DFT results

- ordered In<sub>0.75</sub>Al<sub>0.25</sub>As in P-43m, Sn<sub>As</sub> center, an ordered alloy: r²SCAN+rVV10 (remark: this charge state isn't settled) Bader charge of the Sn atom in charge state +1 -0.51 e
- AlN, Sn<sub>Al</sub> center: r²SCAN Bader charge of the Sn atom in charge state +1 2.06 e, Bader charge of the Sn atom in charge state -1 1.06 e
- 3R-MoS<sub>2</sub>, Sn<sub>Mo</sub> center: r²SCAN+rVV10 Bader charge of the Sn atom in charge state 0 1.60 e, Bader charge of the Sn atom in charge state -1 1.61 e, Bader charge of the Sn atom in charge state -2 1.62 e
- 3R-InSe, Sn<sub>Se</sub> center, on the 3a site with 3 In neighbours at a mean 2.65 Å: r²SCAN+rVV10 Bader charge of the Sn atom in charge state -1 -0.01 e, Bader charge of the Sn atom in charge state -2 0.00 e
- rutile TiO<sub>2</sub>, Sn<sub>Ti</sub> center: r²SCAN Bader charge of the Sn atom in charge state 0 2.65 e
- uncovered (110) surface of SnO<sub>2</sub> in the rutile structure, top Sn atom (originally bonded to 5 O) carrying 1 tfac (the surface has 1 H on its O atoms; tfac = trifluoroacetylacetonate), 1.29 nm² cell: r²SCAN+rVV10 (remark: sensitive to the slab's thickness) Sn Bader charge 2.63 e, combined Bader charge of the ligands -0.71 e, outward movement of the Sn atom 0.11 Å, length of the shortest bond between Sn and a surface atom 2.04 Å, N<sub>b</sub>(Sn–surface), remaining 5